Computed values

With HSE06+D3, we obtain for C6Cl6 (P21/c) (+1% biaxial strain in the (100) plane) a calculated band gap of 4.65 eV.